Simulation summary

* oxygen vacancy near the a-SiO<sub>2</sub>/a-InGaZnO<sub>4</sub> interface (model 2), at a depth of 5.2 Å in amorphous InGaZnO<sub>4</sub> from interface 1, with 1 Ga, 1 In and 2 Zn nearest neighbors: r²SCAN (remark: one site in one model; one charge is only metastable; the glass itself may hold the carrier; a nearby site is lower; a lower state of another sort isn't counted; not converged with the cell's size; a lower structure may be missing; the same calculation in HSE06 missed its lab check) E(+2/+1) − E<sub>V</sub>, with E<sub>V</sub> of amorphous InGaZnO<sub>4</sub> 2.20 eV, E(+2/0) − E<sub>V</sub>, with E<sub>V</sub> of amorphous InGaZnO<sub>4</sub> 1.68 eV